First-principles data

At the CCSD(T)//ωB97X-D3(BJ) level, OH⁻ formation from ReO2(OH) by gas-phase DEA with loss of neutral ReO2 (remark: not checked against measurements; some of this molecule's thresholds have a large triples correction) shows a minimum energy thermochemically required for the reaction at 0 K of 3.44 eV.